Simulation summary

Crystal; Symmetry; Case; Method; Remark; Result
monoclinic Na3Li2SbO5; Cm; -; HSE; -; volume per atom 12 Å^3/atom
tetragonal Nb2MnSi2; P4/mbm; (100) surface, 12.6 Å thin film; HSE; not the ground state; work function 3.8 eV
Cd3ZnSe2Te2; Pmm2; -; r²SCAN; -; "length of lattice vector a 4.384 Å; unit-cell parameter b 4.414 Å; unit cell dimension c 12.51 Å"
orthorhombic LaZnAl; Pnma; (110) surface, 7.9 Å thin film; r²SCAN; -; surface energy per unit area 1.3 J m-2
monoclinic ordered GaTe0.25S0.75; Cm; P_S (site 1 of 3), sublattice concentration 1/12; PBEsol+D3(BJ); doubtful: it includes the strain energy of another functional's geometry; energy of substitution 1.7 eV
rhombohedral ordered Cd0.8Hg0.2S0.4Se0.6; R3m; (11-20) surface, 8.5 Å thin film; HSE12; -; EA 4.1 eV
CuFeSb; R3m; (11-20) surface, 4.1 Å film; PBEsol+DMFT; -; calculated VBM–CBM gap 0.0 eV
monoclinic Zr3Ir; C2; Co_Ir, sublattice concentration 1/8; HSE; -; D(E) averaged from about 0.4 eV below to about 0.4 eV above E_F 0.859 states/eV per atom
rhombohedral ordered Cd0.2Zn0.8Se0.2Te0.8; R3m; (11-20) surface, 6.4 Å thin film; DFT-LDA; doubtful: it includes the strain energy of another functional's geometry; surface energy per unit area 0.5 J m-2
Ta3WCu4Al4; Cm; Nb substituting for Ta (next to 7 Al, 5 Cu, 1 Ta and 3 W), 1 in 9; GGA-PBEsol; -; D(E) averaged from about 0.4 eV below to about 0.4 eV above E_F 0.427 states/eV per atom
SiTe; Cmc21; -; HSE06+D3; -; calculated E_g (direct) 1.111 eV
LaCoC; P42/mmc; Gd substituting for La, 1 in 8; GGA-PBEsol; -; energy of substitution -0.3 eV
monoclinic BiSb2GaTe6; Cm; atomically thin sheet, number of layers: 1; rVV10; -; EA 4.6 eV
orthorhombic KCaClBr2; Cmcm; (100) surface, 8.4 Å thin film; HISS+SOC; -; calculated VBM–CBM gap 5.1 eV
trigonal Rb2NaRhCl6; P-3m1; (10-10) surface, 18.0 Å thin film; LDA (VWN); doubtful: it includes the strain energy of another functional's geometry; surface energy per unit area 0.1 J m-2
tetragonal YAu2Ga2; I4/mmm; (100) surface, 7.9 Å thin film; optB86b-vdW; -; work function 4.3 eV
Sc3RhNi2Sn3; P-62m; (10-10) surface, 18.8 Å film; GGA-PBEsol; -; surface energy per unit area 1.7 J m-2
LaRh2Si2N; I4/mmm; (100) surface, 8.0 Å film; GGA-PBEsol; -; D(E) averaged from about 0.2 eV below to about 0.2 eV above E_F 0.475 states/eV per atom
Ti2RuB2; P4/mbm; (100) surface, 11.6 Å film; DFT-LDA; -; D(E) averaged from about 0.2 eV below to about 0.2 eV above E_F 0.623 states/eV per atom
tetragonal LaCu2GeSi; I4mm; V_Si^{0}, supercell of 25 atoms; vdW-DF3-opt2; -; D(E) averaged from about 0.4 eV below to about 0.4 eV above E_F 0.348 states/eV per atom
HfGa2-type TiAl2; -; -; rev-vdW-DF2; -; D(E) averaged from about 0.4 eV below to about 0.4 eV above E_F 0.449 states/eV per atom
orthorhombic Na3Ca2TaO6; Fddd; (001) surface, 9.8 Å thin film; optB88-vdW; doubtful: it includes the strain energy of another functional's geometry; surface energy per unit area 1.2 J m-2
monoclinic La4InGe; P21/m; -; vdW-DF2; -; D(E) averaged from about 0.4 eV below to about 0.4 eV above E_F 1.232 states/eV per atom
tetragonal Zr4Ag; I4/mmm; Au_Ag, sublattice concentration 1/5; r²SCAN; -; D(E) averaged from about 0.4 eV below to about 0.4 eV above E_F 0.954 states/eV per atom
rhombohedral KRhSe2; R3m; Mn_Rh, 25% Mn substitution; PBEsol+DMFT; -; "highest long-lived on-site d-electron moment in the paramagnetic (PM) phase 4.284 μB; highest instantaneous on-site magnetic moment of the d electrons 4.378 μB"
trigonal HfMoN; P3m1; V_N^{0}, supercell of 27 atoms; HSE; -; D(E) averaged from about 0.4 eV below to about 0.4 eV above E_F 0.270 states/eV per atom
trigonal Hf3S4Te2; P3m1; Nb_Hf (site 2 of 3), sublattice concentration 1/12; r²SCAN+D3(BJ)-ATM; -; D(E) averaged from about 0.4 eV below to about 0.4 eV above E_F 0.268 states/eV per atom
cubic FeCoNiAl; F-43m; V_Co^{0}, 32-atom supercell, elemental reference states; r²SCAN; -; defect formation energy 1.1 eV
Pt3Si; Pnma; (001) surface, 13.8 Å film; GGA-PBEsol; -; D(E) averaged from about 0.2 eV below to about 0.2 eV above E_F 0.428 states/eV per atom
rhombohedral In4GaAl2As7; R3m; Ga_In^{0} (site 4 of 4), supercell of 42 atoms; r²SCAN0; -; "calculated widest DOS gap near the Fermi level E_F 1.575 eV; calculated energy separation between the highest filled and lowest empty states 1.575 eV"
tetragonal Rh2CuAl3; P4/mmm; -; HSE; -; calculated VBM–CBM gap 0.0 eV
tetragonal Pt3Al; P4/mbm; Sb_Al, sublattice concentration 1/8; HSE; -; D(E) averaged from about 0.4 eV below to about 0.4 eV above E_F 0.386 states/eV per atom